(110)-oriented bcc V/bcc W interface, bottom-up sequence, lattice matching 9:8 (surface cells), largest strain 0.1%, in-plane rotation of close-packed rows 19° per successive crystal; PBEsol (remark: the same calculation in r2SCAN missed its lab check; an idealized interface); interfacial work of adhesion, W overlayer on V: 5.76 J m-2
fcc Ir(111)/TiN(001)/fcc Ir(111) junction with 2 atomic layers of rock-salt TiN, bottom layer first, near-coincidence cell with 16, 11 and 16 surface unit cells, strain no more than 2.4%, twist angles between neighbouring crystals' close-packed directions θ_1 = 4°, θ_2 = 4°, leads mutually twinned; r2SCAN (remark: this method missed its lab check; an idealized interface); work of adhesion of the interface between the lower Ir and the TiN layer: 1.82 J m-2
Ru(0001)/OsAl(110) junction between hcp Ru and CsCl-type OsAl, from bottom to top, 10:5 cell coincidence, strain no more than 2.4%, close-packed rows aligned; r2SCAN (remark: this method missed its lab check; an idealized interface); work of adhesion of OsAl on Ru: 4.92 J m-2